Computed values

TiV [Cmmm], on the lattice of TiNb by LDA -> density of states within about 0.2 eV of the Fermi level 2.549 states/eV per atom, mean Fermi velocity 2.762 10⁵ m/s, largest spin moment on one atom 0.000 μB